Y5RuZn4 (P4/mmm); r2SCAN; shear modulus 37.6 GPa; Young's modulus 96.3 GPa; Poisson ratio 0.28; density 6.08 g/cm³; hydrostatic bulk modulus 72.3 GPa; universal anisotropy index 0.26
Rb3YU2S6 (C2/m); r2SCAN+rVV10; calculated band gap 0.00 eV
CH7N5O3 (P-1); r2SCAN+rVV10; electron density of states mass 5.3 m_e; effective density of conduction states at 300 K 3e+20 per cm³; distance to the next conduction band 0.09 eV; hole mass 19 m_e; hole density of states mass 16 m_e; effective density of valence states at 300 K 1.6e+21 per cm³
GaCr2Se4 (Fd-3m); r2SCAN; permittivity at 633 nm (ε1) 8.8; permittivity at 633 nm (ε2) 4.7
Fe3Ni12Pt (P4/mmm); r2SCAN; electrons per atom (filled shells, Fe 3d) 6.6; band centre from the Fermi level (filled shells, Fe 3d) -3.73 eV; electrons per atom (filled shells, Ni 3d) 8.8; band centre from the Fermi level (filled shells, Ni 3d) -2.41 eV; electrons per atom (filled shells, Pt 5d) 9.1; band centre from the Fermi level (filled shells, Pt 5d) -3.91 eV
KTi5S8 (C2/m); r2SCAN; states at the Fermi level 0.35 per eV per atom
Ba2CdThTe5 (Cmc2_1); r2SCAN+rVV10; band centre from the valence band top (filled shells, Th 5f) -1.06 eV; electrons per atom (filled shells, Te 5s) 1.8; band centre from the valence band top (filled shells, Te 5s) -10.13 eV; electrons per atom (filled shells, Te 5p) 4.9; band centre from the valence band top (filled shells, Te 5p) -1.61 eV
BaMgAg3 (P6_3/mmc); r2SCAN; volume 25.8 Å³/atom
Cs2KZrCl6 (Fm-3m); HSE06; calculated least direct gap 1.66 eV
RaMn2F6 (P-31m); r2SCAN+U; field gradient Vzz (F) -3.15 ×10²¹ V/m²; field gradient's asymmetry (F) 0.53
Nb2Pd3 (I4/mmm); r2SCAN; unscreened plasma energy of free electrons 5.55 eV; least unscreened plasma energy over polarisations 4.29 eV; lowest plasmon 10.77 eV; plasmonic quality −ε1/ε2 at 633 nm 0.62; sunlight absorbed by an opaque piece 32 %; daylight through a 10 nm film 22 %
C12H23PSe (P-1); HSE06; calculated least direct gap 5.00 eV; calculated band gap with spin-orbit coupling 4.95 eV
sodium zinc arsenate (P6_3); r2SCAN; gap slope with pressure 20.1 meV/GPa; calculated gap slope with log volume -0.81 eV; calculated least direct gap slope with log volume -0.81 eV; hydrostatic bulk modulus 40.4 GPa
Nb3Rh2Ir (P4/mmm); r2SCAN (remark: metallic, and in good metals electrons carry most of the heat); bulk over shear modulus 2.77; longitudinal sound speed 5.56 km/s; transverse sound speed 2.74 km/s; mean sound speed 3.08 km/s; Debye temperature 366 K; minimum lattice thermal conductivity 0.98 W/(m K)
NbFe5 (F-43m); r2SCAN; shear modulus 99.0 GPa; Young's modulus 249 GPa; Poisson ratio 0.26; density 7.99 g/cm³; hydrostatic bulk modulus 171 GPa; universal anisotropy index 0.09
Ba7Al(BO3)6 (R-3); r2SCAN; shear modulus 27.2 GPa; Young's modulus 72.2 GPa; Poisson ratio 0.33; density 4.77 g/cm³; hydrostatic bulk modulus 67.5 GPa; universal anisotropy index 0.11